formula; space group; case; theory; remark; top of the highest hop in which the guest moves (above the lowest guest-vacancy pair) [eV]
gold; Fm-3m; vacancy-assisted Si migration, on Au's site, paired with a vacancy of Au; RPBE on r²SCAN geometries; not checked against measurements; 0.06